When the elementary step CH$_{3}$NCH$_{2}$* + * → CH$_{2}$NCH$_{2}$* + H* on tetragonal WSi$_{2}$(112) with Si termination is calculated with RPBE//rev-vdW-DF2 (remark: the surface itself rearranges), the transition-state energy relative to the adsorbed reactant is 0.67 eV.